[hybrid DFT (HSE06)] Cu2Se (space group #12): computed Eg = 0.69 eV [experiment: Cu2Se (phase not stated): band gap 1.23 eV]
[DFT (r2SCAN)] Ba3HfSe5 (space group #193): heat of formation = -2.00 eV per atom